{"compound": "Y2Se3", "space_group": "R-3m", "method": "an optimally tuned hybrid (PBE-based)", "tuned SR EXX fraction [%]": 36.2, "mean-square spread of the Wannier orbital chosen for optimal tuning [Å²]": 2.63}
{"compound": "KLaCu2Sb2S6", "space_group": "Pmn21", "method": "an optimally tuned hybrid (PBE-based)", "tuned SR EXX fraction [%]": 28.0, "mean-square spread of the Wannier orbital chosen for optimal tuning [Å²]": 2.29}
{"compound": "tetragonal CdIn2SiP4", "space_group": "I-4, no. 82", "method": "an optimally tuned hybrid (PBE-based)", "tuned SR EXX fraction [%]": 22.5, "mean-square spread of the Wannier orbital chosen for optimal tuning [Å²]": 3.52}
{"compound": "rhombohedral Mg3GeTe", "space_group": "R-3m, no. 166", "method": "an optimally tuned hybrid (PBE-based)", "tuned SR EXX fraction [%]": 24.4, "mean-square spread of the Wannier orbital chosen for optimal tuning [Å²]": 4.20}
{"compound": "ThTaN3", "space_group": "Pnma", "method": "an optimally tuned hybrid (PBE-based)", "tuned SR EXX fraction [%]": 13.3, "mean-square spread of the Wannier orbital chosen for optimal tuning [Å²]": 2.27}
{"compound": "monoclinic Li8TlPb2BiO12", "space_group": "P2, no. 3", "method": "an optimally tuned hybrid (PBE-based)", "tuned SR EXX fraction [%]": 23.6, "mean-square spread of the Wannier orbital chosen for optimal tuning [Å²]": 0.97}
{"compound": "triclinic Cu3Ga2Al9O18", "space_group": "P-1, no. 2", "method": "an optimally tuned hybrid (PBE-based)", "tuned SR EXX fraction [%]": 26.7, "mean-square spread of the Wannier orbital chosen for optimal tuning [Å²]": 0.71}
{"compound": "orthorhombic LiSr2CuAs2", "space_group": "Pmmn, no. 59", "method": "an optimally tuned hybrid (PBE-based)", "tuned SR EXX fraction [%]": 29.1, "mean-square spread of the Wannier orbital chosen for optimal tuning [Å²]": 3.57}
{"compound": "triclinic La12CuMg5Pt5TaO36", "space_group": "P-1, no. 2", "method": "an optimally tuned hybrid (PBE-based)", "tuned SR EXX fraction [%]": 21.3, "mean-square spread of the Wannier orbital chosen for optimal tuning [Å²]": 4.47}
{"compound": "Ga2Te3", "space_group": "Cc", "method": "an optimally tuned hybrid (PBE-based)", "tuned SR EXX fraction [%]": 31.0, "mean-square spread of the Wannier orbital chosen for optimal tuning [Å²]": 3.34}
{"compound": "orthorhombic ZnInAsTe", "space_group": "Pmn21, no. 31", "method": "an optimally tuned hybrid (PBE-based)", "tuned SR EXX fraction [%]": 31.8, "mean-square spread of the Wannier orbital chosen for optimal tuning [Å²]": 3.49}
{"compound": "monoclinic Mg4W3TeO16", "space_group": "P2, no. 3", "method": "an optimally tuned hybrid (PBE-based)", "tuned SR EXX fraction [%]": 29.5, "mean-square spread of the Wannier orbital chosen for optimal tuning [Å²]": 0.86}